Computed values

A (110)-oriented surface of PdHgAs (#139) was studied in PBEsol, where its surface energy γ equals 0.74 J/m².

Within r²SCAN+U, NaCa2Ni2V2O8(AsO4) (#14) (temperature: 300) is found to have a Γ_4ph/Γ_total of heat-carrying phonons at room temperature (r2SCAN+U, BTE) of 17.4 % and a phonon mean free path at 50% cumulative lattice thermal conductivity at room temperature (BTE, r2SCAN+U) of 11.2 nm.

AgCuWTe4 (#23) (temperature: 300) was studied in Boltzmann equation in r²SCAN+rVV10, where its isotropic average of the lattice thermal conductivity tensor at room temperature (Boltzmann transport, r2SCAN meta-GGA) equals 2.09 W/(m K), its minimum principal component of κ_ph(300 K) from the BTE at the r²SCAN level equals 0.86 W/(m K), its κ_ph anisotropy ratio (max/min, 300 K, r2SCAN-BTE) equals 3.42, its mean ratio of phonon line width to phonon frequency at room temperature (DFT-BTE, r2SCAN) equals 1.56 % and its relative coherence contribution to the lattice thermal conductivity at room temperature (BTE, r2SCAN) equals 1.77 %.

Within r²SCAN, the (001) surface of Cd2Se3S (P21) is found to have an ionization potential of 5.16 eV.

A (110)-oriented surface of AgCuHgGeTe4 (#82) was studied in r²SCAN+rVV10, where its surface energy γ equals 0.48 J/m².

Ag2GaAlTe4 (#121) (temperature: 600, bands: hse06, carriers: electrons, doping: 19) was studied in perturbation theory (r²SCAN), where its optical dielectric constant (AMSET input) equals 9.0.

TlBaMg3V3O12 (C2/c) was studied in HSE06, where its a-axis lattice thermal conductivity at room temperature (BTE, HSE06) equals 1.10 W/(m K), its bb component of the lattice thermal conductivity tensor at room temperature (BTE with HSE06 force constants) equals 0.89 W/(m K), its κ_L along c at room temperature (HSE06, phonon BTE) equals 1.08 W/(m K), its κ-weighted median phonon MFP (HSE06, BTE, 300 K) equals 1.8 nm, its directionally averaged lattice thermal conductivity κ_L of the isotopically pure crystal at room temperature from the HSE06 phonon BTE equals 1.06 W/(m K) and its 4ph share of the total scattering rate of heat-carrying phonons at room temperature (HSE06 phonon BTE) equals 15.2 %.

Within G0W0 from r²SCAN, silicon carbide (#62) (start: r²SCAN, carriers: holes) is found to have a m_h* (G0W0, lightest direction) of 0.35 m0, a G0W0 hole effective mass along the heaviest direction of 2.74 m0, an assured hole DOS mass m_dh from single-shot GW of 1.28 m0, a N_v*K* (holes, G_0W_0) of 2.1 and an assured hole complexity factor (G0W0) of 2.1.

Within PBEsol, Lu4SiAsSe2 (I-4m2) is found to have a ρ_calc of 9.12 g cm⁻³, an energy relative to competing phases of -5 meV atom⁻¹ and a DOS(E_F) of 0.21 per eV per atom.

Co2Pt (I4/mmm) was studied in r²SCAN, where its formation energy from the elements equals -0.04 eV/atom.

Zn5Te4Se (P3m1) was studied in r²SCAN with independent particles and HSE06's gap, where absorption reaches 1 per μm (remark: 0.47 eV above the gap), where its absorption onset (α = 1 μm⁻¹) equals 2.01 eV.

Within r²SCAN, intrinsic part, bands filled at 300 K, Ta2IrC (#166) is found to have a SHC for spin along the spin-current direction (r2SCAN) of 43 ħ/e S/cm and a spin Hall conductivity σ_SH from the r2SCAN meta-GGA of -43 ħ/e S/cm.

beta-vanadium pentoxide (temperature: 900, bands: hse06, carriers: electrons, doping: 19) was studied in strained cells' stresses (r²SCAN+rVV10), where its longitudinal elastic constant c_l (input to AMSET) equals 129 GPa.

Within r²SCAN, Mg2ZnAs2 (I41/acd) is found to have a formation energy from the elements of -0.56 eV/atom.

Li2AuPO4 (#31) was studied in HSE06, where its formation energy from the elements equals -1.87 eV/atom.

SrCuPF (P4/nmm) was studied in r²SCAN+rVV10, where its ρ_calc equals 5.07 g cm⁻³, its energy relative to competing phases equals 1 meV atom⁻¹, its cohesive energy (E_coh) equals 4.66 eV/atom and its DOS(E_F) equals 0.16 per eV per atom.

CaNiCo2O6 (#62) was studied in HSE06, where its calculated bandgap energy equals 1.75 eV.

Within r²SCAN+rVV10, Rb2SnTe4 (P21/c) is found to have a formation energy from the elements of -0.68 eV/atom.

Within r²SCAN+rVV10, Na3W2O7 (#36) is found to have a shear elastic modulus of 60 GPa and a modulus of elasticity in tension of 153 GPa.

Within HSE06, RhAsSe (#61) is found to have a calculated smallest direct band-gap energy E_g,dir of 1.55 eV.

Within r²SCAN, Rh3IrO6 (#146) is found to have a total magnetic moment per atom of 0.00 Bohr magnetons per atom.

Within AMSET without the carriers' screening of phonons (r²SCAN's bands fitted to HSE06's, with spin-orbit coupling), Tl4CaTe3 (#140) (temperature: 300, bands: hse06, carriers: holes, doping: 19) is found to have an AMSET-calculated hole mobility μ_h at room temperature of 198 cm²/Vs, a hole drift mobility along the second-best axis at room temperature from AMSET of 166 cm²/Vs, a ratio of POP to total scattering rate for holes in the pristine crystal at room temperature of 99 %, an intrinsic hole–polar-phonon scattering rate at room temperature of 53.9 per ps, a hole drift mobility μ computed using AMSET at a carrier density of 10¹⁹ cm⁻³ and 300 K of 151 cm²/Vs and a hole conductivity σ_p from AMSET (10¹⁹ holes/cm³, 300 K) of 242 S/cm.

A (001)-oriented surface of NaSbSe2 (#15) was studied in r²SCAN, where its surface energy γ equals 0.20 J/m².

The (10-11) surface of SrCo2Ga3Al6 (P6/mmm) (no spin) was studied in r²SCAN, where its surface energy γ equals 1.31 J/m².

CuAu3O6 (#1) (temperature: 900, bands: hse06, carriers: electrons, doping: 19) was studied in AMSET without the carriers' screening of phonons (r²SCAN's bands fitted to HSE06's, with spin-orbit coupling), where its n-type carrier mobility at 900 K computed with AMSET equals 5 cm²/Vs, its AMSET electron mobility along the second-best axis at 900 K equals 4 cm²/Vs, its POP share of the total electron scattering rate at 900 K (pure crystal) equals 61 %, its intrinsic electron–polar-phonon scattering rate at 900 K equals 69.4 per ps, its AMSET carrier mobility at an n-type doping level of 10¹⁹ cm⁻³ and T = 900 K equals 4 cm²/Vs and its AMSET n-type conductivity at 900 K for n = 10¹⁹ cm⁻³ equals 6 S/cm.

Within r²SCAN+rVV10, the (110) surface of CsAu (Fm-3m) is found to have a surface energy γ of 0.24 J/m².

A (001)-oriented surface of PtTe5 (#11) was studied in r²SCAN, where its surface energy γ equals 0.05 J/m².

Cd2ZnAlSi2As5Se (P1) was studied in HSEsol, of the electrons alone, at long wavelengths, where its optical anisotropy Δn equals 0.076 and its refractive index n equals 3.015.

α-GaO(OH) (Pnma) was studied in HSE06, where its assured conduction-band density of states effective mass at the HSE06 level equals 0.32 m0 and its smallest HSE06 direct gap between the first and second conduction bands near the band edge (up to 5 eV) equals 2.27 eV.

Within r²SCAN, CsIr3Te8 (P-1) (no spin) is found to have a formation energy from the elements of -0.41 eV/atom.

HgInAlTe4 (#82) (temperature: 600, bands: hse06, carriers: holes, doping: 19) was studied in perturbation theory (r²SCAN), where its optical dielectric constant (AMSET input) equals 9.0.

Cs2HgSnTe4 (#70) was studied in r²SCAN+rVV10, where its shear elastic modulus equals 5 GPa and its modulus of elasticity in tension equals 14 GPa.